Calculations on nitrogen substituting for oxygen in amorphous indium gallium zinc oxide (In:Ga:Zn = 1:4:1) (O site, originally CN = 3 with r(O–Ga) = 1.80, 1.81, 2.03 Å) with r²SCAN (remark: a learned potential made the glass; not checked against measurements, and a related check on crystals missed; a single hole may be bound too weakly; one site in one model; includes a lasting rearrangement of the glass) yield a transition level below conduction band (+1/0) of 0.65 eV and a transition level above valence band (+1/0) of 1.03 eV.